Calculated properties

vdW-DF-cx gives TiMg2SiO6 in No. 8 (remark: doubtful) a me* of 2.50 m_0.